Computed values

When Mg3Si9B36C (R3m) is calculated with DFT (r2SCAN) (remark: signs depend on the cell's orientation), the piezoelectric coefficient e15 is -0.27 C/m2, the piezoelectric coefficient e22 is -0.06 C/m2, the piezoelectric coefficient e31 is -0.06 C/m2 and the piezoelectric coefficient e33 is -1.05 C/m2. We ran DFT (r2SCAN) on BiTiNbO6 (P1) (remark: signs depend on the cell's orientation) and found that its piezoelectric coefficient e31 is -0.34 C/m2, its piezoelectric coefficient e32 is -0.47 C/m2, its piezoelectric coefficient e33 is -0.26 C/m2, its piezoelectric coefficient e34 is 0.57 C/m2, its piezoelectric coefficient e35 is 0.15 C/m2 and its piezoelectric coefficient e36 is -0.09 C/m2. We ran r2SCAN+rVV10 and r2SCAN on Sr2ZnSbP (Cmc2_1) (remark: signs depend on the cell's orientation) and found that its piezoelectric coefficient e15 is -0.02 C/m2, its piezoelectric coefficient e24 is -0.17 C/m2, its piezoelectric coefficient e31 is 0.11 C/m2, its piezoelectric coefficient e32 is -0.23 C/m2 and its piezoelectric coefficient e33 is 0.02 C/m2. When ordered Cd0.2Zn0.8Se (R3m) is calculated with DFT (r2SCAN) (remark: signs depend on the cell's orientation), the piezoelectric coefficient e15 is -0.04 C/m2, the piezoelectric coefficient e22 is -0.02 C/m2, the piezoelectric coefficient e31 is -0.02 C/m2 and the piezoelectric coefficient e33 is 0.03 C/m2. We ran r2SCAN+rVV10 and r2SCAN on ordered AgGaTe1.5S0.5 (C2) (remark: signs depend on the cell's orientation) and found that its piezoelectric coefficient e34 is 0.06 C/m2 and its piezoelectric coefficient e36 is 0.08 C/m2. When SrCuIrO6 (C2) is calculated with r2SCAN and HSE06 (remark: signs depend on the cell's orientation), the piezoelectric coefficient e14 is -0.07 C/m2, the piezoelectric coefficient e16 is 0.12 C/m2, the piezoelectric coefficient e21 is -0.43 C/m2, the piezoelectric coefficient e22 is 0.05 C/m2, the piezoelectric coefficient e23 is 0.19 C/m2 and the piezoelectric coefficient e25 is 0.33 C/m2. When chalcopyrite BeSiAs2 (I-42d) is calculated with DFT (r2SCAN) (remark: signs depend on the cell's orientation), the piezoelectric coefficient e14 is -0.18 C/m2 and the piezoelectric coefficient e36 is -0.17 C/m2. When SrScSi4N7 (P6_3mc) is calculated with DFT (r2SCAN) (remark: signs depend on the cell's orientation), the piezoelectric coefficient e15 is -0.01 C/m2, the piezoelectric coefficient e31 is -0.13 C/m2 and the piezoelectric coefficient e33 is 0.17 C/m2. When AgScV2O7 (C2) is calculated with DFT (r2SCAN) (remark: signs depend on the cell's orientation), the piezoelectric coefficient e14 is -0.32 C/m2, the piezoelectric coefficient e16 is 0.27 C/m2, the piezoelectric coefficient e21 is 0.18 C/m2, the piezoelectric coefficient e22 is -0.24 C/m2, the piezoelectric coefficient e23 is 0.11 C/m2 and the piezoelectric coefficient e25 is 0.03 C/m2. We ran DFT (r2SCAN) on Zr2RuPtSb2 (I-42d) (remark: signs depend on the cell's orientation) and found that its piezoelectric coefficient e14 is 0.32 C/m2 and its piezoelectric coefficient e36 is 0.46 C/m2. We ran DFT (r2SCAN) on Ca2Si5N8 (Cc) (remark: signs depend on the cell's orientation) and found that its piezoelectric coefficient e11 is -0.03 C/m2, its piezoelectric coefficient e12 is -0.06 C/m2, its piezoelectric coefficient e13 is -0.06 C/m2, its piezoelectric coefficient e15 is -0.05 C/m2, its piezoelectric coefficient e24 is 0.00 C/m2 and its piezoelectric coefficient e26 is 0.08 C/m2. We ran r2SCAN+rVV10 and r2SCAN on Y4AgBiS8 (R3m) (remark: signs depend on the cell's orientation) and found that its piezoelectric coefficient e15 is 0.05 C/m2, its piezoelectric coefficient e22 is 0.04 C/m2, its piezoelectric coefficient e31 is 0.12 C/m2 and its piezoelectric coefficient e33 is 0.37 C/m2. We ran DFT (r2SCAN) on lutetium pyrosilicate (Lu2Si2O7) (P4_32_12) (remark: signs depend on the cell's orientation) and found that its piezoelectric coefficient e14 is 0.08 C/m2. When HgGa4As4S (R3m) is calculated with DFT (r2SCAN) (remark: signs depend on the cell's orientation), the piezoelectric coefficient e15 is 0.10 C/m2, the piezoelectric coefficient e22 is 0.11 C/m2, the piezoelectric coefficient e31 is 0.13 C/m2 and the piezoelectric coefficient e33 is 0.06 C/m2. When NiV3O8 (P1) is calculated with r2SCAN+U and HSE06 (remark: signs depend on the cell's orientation), the piezoelectric coefficient e11 is 0.01 C/m2, the piezoelectric coefficient e12 is 0.16 C/m2, the piezoelectric coefficient e13 is 0.58 C/m2, the piezoelectric coefficient e14 is 0.00 C/m2, the piezoelectric coefficient e15 is -0.14 C/m2 and the piezoelectric coefficient e16 is -0.23 C/m2. When Lu3AlO6 (Cmc2_1) is calculated with DFT (r2SCAN) (remark: signs depend on the cell's orientation), the piezoelectric coefficient e15 is 0.41 C/m2, the piezoelectric coefficient e24 is 0.24 C/m2, the piezoelectric coefficient e31 is -0.06 C/m2, the piezoelectric coefficient e32 is -0.36 C/m2 and the piezoelectric coefficient e33 is 0.45 C/m2. When defect chalcopyrite HgAl2S4 is calculated with DFT (r2SCAN) (remark: signs depend on the cell's orientation), the piezoelectric coefficient e14 is 0.34 C/m2, the piezoelectric coefficient e15 is -0.21 C/m2, the piezoelectric coefficient e31 is -0.14 C/m2 and the piezoelectric coefficient e36 is 0.23 C/m2. We ran r2SCAN+U and HSE06 on Sr2YNi2AlO7 (Ima2) (remark: signs depend on the cell's orientation) and found that its piezoelectric coefficient e15 is 0.02 C/m2, its piezoelectric coefficient e24 is -0.06 C/m2, its piezoelectric coefficient e31 is 0.39 C/m2, its piezoelectric coefficient e32 is -0.18 C/m2 and its piezoelectric coefficient e33 is -0.50 C/m2. When AgInTeSe (Cc) is calculated with r2SCAN+rVV10 and r2SCAN (remark: signs depend on the cell's orientation), the piezoelectric coefficient e11 is -0.01 C/m2, the piezoelectric coefficient e12 is 0.06 C/m2, the piezoelectric coefficient e13 is 0.04 C/m2, the piezoelectric coefficient e15 is -0.19 C/m2, the piezoelectric coefficient e24 is 0.19 C/m2 and the piezoelectric coefficient e26 is 0.02 C/m2. We ran r2SCAN+rVV10 and r2SCAN on GaSiAsTe (P3m1) (remark: signs depend on the cell's orientation) and found that its piezoelectric coefficient e15 is 0.07 C/m2, its piezoelectric coefficient e22 is -0.08 C/m2, its piezoelectric coefficient e31 is 0.09 C/m2 and its piezoelectric coefficient e33 is 0.05 C/m2. We ran DFT (r2SCAN) on B2CS (I-42d) (remark: signs depend on the cell's orientation) and found that its piezoelectric coefficient e14 is 0.88 C/m2 and its piezoelectric coefficient e36 is 0.81 C/m2. We ran r2SCAN+rVV10 and r2SCAN on SrSe3 (P-421m) (remark: signs depend on the cell's orientation) and found that its piezoelectric coefficient e14 is -0.23 C/m2 and its piezoelectric coefficient e36 is -0.19 C/m2. When NiSc2SnO6 (R3) is calculated with r2SCAN+U and HSE06 (remark: signs depend on the cell's orientation), the piezoelectric coefficient e11 is 0.12 C/m2, the piezoelectric coefficient e14 is 0.12 C/m2, the piezoelectric coefficient e15 is 0.25 C/m2, the piezoelectric coefficient e22 is 0.17 C/m2, the piezoelectric coefficient e31 is -0.16 C/m2 and the piezoelectric coefficient e33 is -0.38 C/m2. We ran DFT (r2SCAN) on Ge3Sb4O12 (I-43d) (remark: signs depend on the cell's orientation) and found that its piezoelectric coefficient e14 is -0.08 C/m2. When Ti2V2O7 (P1) is calculated with r2SCAN+U and HSE06 (remark: signs depend on the cell's orientation), the piezoelectric coefficient e31 is 0.31 C/m2, the piezoelectric coefficient e32 is 0.43 C/m2, the piezoelectric coefficient e33 is 0.45 C/m2, the piezoelectric coefficient e34 is 0.10 C/m2, the piezoelectric coefficient e35 is -0.11 C/m2 and the piezoelectric coefficient e36 is -0.11 C/m2. We ran r2SCAN+rVV10 and r2SCAN on ordered GeTe0.5Se0.5 (R3m) (remark: signs depend on the cell's orientation) and found that its piezoelectric coefficient e15 is 0.31 C/m2, its piezoelectric coefficient e22 is -0.95 C/m2, its piezoelectric coefficient e31 is -0.23 C/m2 and its piezoelectric coefficient e33 is 0.95 C/m2. When Ba2HoInSe5 (Cmc21) is calculated with r2SCAN+rVV10 and r2SCAN (remark: signs depend on the cell's orientation), the piezoelectric coefficient e15 is 0.04 C/m2, the piezoelectric coefficient e24 is 0.12 C/m2, the piezoelectric coefficient e31 is 0.01 C/m2, the piezoelectric coefficient e32 is 0.26 C/m2 and the piezoelectric coefficient e33 is 0.07 C/m2. When Cd2ZnTe3 (Cc) is calculated with r2SCAN+rVV10 and r2SCAN (remark: signs depend on the cell's orientation), the piezoelectric coefficient e11 is -0.05 C/m2, the piezoelectric coefficient e12 is 0.05 C/m2, the piezoelectric coefficient e13 is 0.01 C/m2, the piezoelectric coefficient e15 is -0.03 C/m2, the piezoelectric coefficient e24 is -0.04 C/m2 and the piezoelectric coefficient e26 is 0.05 C/m2. When MnV(P2O7)2 (P1) is calculated with r2SCAN+U and HSE06 (remark: signs depend on the cell's orientation), the piezoelectric coefficient e31 is -0.22 C/m2, the piezoelectric coefficient e32 is -0.09 C/m2, the piezoelectric coefficient e33 is -0.06 C/m2, the piezoelectric coefficient e34 is 0.01 C/m2, the piezoelectric coefficient e35 is 0.09 C/m2 and the piezoelectric coefficient e36 is -0.02 C/m2. When Na3Gd(CO3)3 (Ama2) is calculated with r2SCAN and HSE06 (remark: signs depend on the cell's orientation), the piezoelectric coefficient e15 is -0.09 C/m2, the piezoelectric coefficient e24 is -0.21 C/m2, the piezoelectric coefficient e31 is -0.16 C/m2, the piezoelectric coefficient e32 is -0.23 C/m2 and the piezoelectric coefficient e33 is 0.09 C/m2. We ran DFT (r2SCAN) on high-pressure orthorhombic iron tetraphosphide (remark: signs depend on the cell's orientation) and found that its piezoelectric coefficient e14 is -0.14 C/m2, its piezoelectric coefficient e25 is -0.34 C/m2 and its piezoelectric coefficient e36 is 0.17 C/m2. When BaCrF5 (P2_12_12_1) is calculated with r2SCAN+U and HSE06 (remark: signs depend on the cell's orientation), the piezoelectric coefficient e14 is 0.10 C/m2, the piezoelectric coefficient e25 is 0.00 C/m2 and the piezoelectric coefficient e36 is 0.09 C/m2.